DFT results

PBEsol ΔSCF on r2SCAN+rVV10 geometries gives a surface Mg atom (bonded to 5 O, and to N of the adsorbate; 0.1 Å above the adsorbate-free surface's top heavy atom; one of 3 alike) beside intact adsorbed Zr(NEtMe)4 on bare MgO(100) (coverage 0.71 per nm²) (remark: its lab check passed, but had no case like this) a core-level Mg 2p3/2 binding-energy shift (relative to the substrate's own line) of 0.41 eV.